Simulation summary

Crystal  Symmetry  Method  Result
orthorhombic C$_{8}$H$_{12}$B$_{2}$N$_{4}$O$_{5}$  P2$_{1}$2$_{1}$2  r²SCAN+rVV10  electron effective mass m$_{n}$* (density of states) 4.6 m_e; effective DOS N$_{c}$ (T = 300 K) 2.5e+20 cm^-3; ΔE to next CB 0.00 eV; effective mass of a hole (m*$_{h}$) 2.5 m_e; m$_{h}$* (DOS) 4.5 m_e; valence-band effective DOS at 300 K 2.4e+20 cm^-3
orthorhombic Nb$_{2}$CoRh$_{5}$  Amm2  DFT (r2SCAN)  largest sphere-integrated spin magnetisation 1.75 Bohr magnetons
monoclinic Na$_{3}$CeRh$_{2}$Se$_{6}$  C2/m  DFT (r2SCAN)  V/N 22 Å3/atom
BaSrAs4  Pm  hybrid DFT (HSE06)  computed band-gap energy 0.0 eV